Compound  Functional  Remark  Thermochemical threshold at 0 K [eV]
gas-phase dissociative electron attachment e⁻ + HfCl2(NMe2) → HfCl(NMe2)⁻ + Cl  r²SCAN-D4//ωB97X-D3(BJ)  not checked against measurements  4.89
the gas-phase dissociative ionization e⁻ + SiH2(tBu) → SiH(tBu) + H⁺ + 2 e⁻  B2GP-PLYP-D3(BJ)//ωB97X-D3(BJ)  not checked against measurements  16.50
dissociation of an isolated ScO(OH) molecule into Sc(OH) and O⁻ upon capture of a free electron  ωB97M-V//ωB97X-D3(BJ)  not checked against measurements; spin-contaminated  5.07
gas-phase ion-pair formation e⁻ + SiH2Ph → SiH2⁻ + Ph⁺ + e⁻  B2GP-PLYP-D3(BJ)//ωB97X-D3(BJ)  not checked against measurements  10.48